compound & space group & case & theory & result \\
\hline
Zr$_3$TiO$_8$ & P$\bar{4}$3m & - & PBEsol+DMFT & largest long-lived d-shell local moment in the paramagnetic state 0.000 μB; largest unscreened (instantaneous) d-shell local moment 1.180 μB \\
HfMnTe$_4$ & P$\bar{3}$m1 & - & PBEsol+DMFT & largest long-lived d-shell local moment in the paramagnetic state 3.224 μB; largest unscreened (instantaneous) d-shell local moment 3.434 μB \\
MoMn$_3$Se$_4$ & P$\bar{4}$3m & - & PBEsol+DMFT & largest long-lived d-shell local moment in the paramagnetic state 3.824 μB; largest unscreened (instantaneous) d-shell local moment 3.936 μB \\
Zr3TiC2Ga2 & P3m1 & - & PBEsol+DMFT & largest long-lived d-shell local moment in the paramagnetic state 0.081 μB; largest unscreened (instantaneous) d-shell local moment 1.538 μB; quasiparticle mass renormalisation 1.031 \\
W2VS3Se3 & Cm & - & PBEsol+DMFT & largest long-lived d-shell local moment in the paramagnetic state 0.364 μB; largest unscreened (instantaneous) d-shell local moment 1.823 μB; quasiparticle mass renormalisation 1.242 \\
La2MnCo3P4 & P-4m2 & - & PBEsol+DMFT & largest long-lived d-shell local moment in the paramagnetic state 0.939 μB; largest unscreened (instantaneous) d-shell local moment 2.182 μB; quasiparticle mass renormalisation 1.498 \\
SnPdTe3Se & P3m1 & +0.75% biaxial strain in the (0001) plane & PBEsol+DMFT & largest long-lived d-shell local moment in the paramagnetic state 0.020 μB; largest unscreened (instantaneous) d-shell local moment 0.866 μB; quasiparticle mass renormalisation 1.010 \\
Ni$_5$GaSe$_2$ & I4/mmm & (001) plane strained biaxially by -3% & PBEsol+DMFT & largest long-lived d-shell local moment in the paramagnetic state 0.070 μB; largest unscreened (instantaneous) d-shell local moment 1.022 μB; quasiparticle mass renormalisation 1.387 \\